Computed values

## actinium nitride AcN (P6<sub>3</sub>mc)
r²SCAN results
net moment: 0.00 μB/atom

## Fe3Co9Si3B (I4mm)
r²SCAN results
largest atomic moment: 2.96 μB
magnetisation: 1.41 T
size of the spin polarisation at Fermi level: 28 %
lead of parallel spins over the best other order: 106 meV per magnetic atom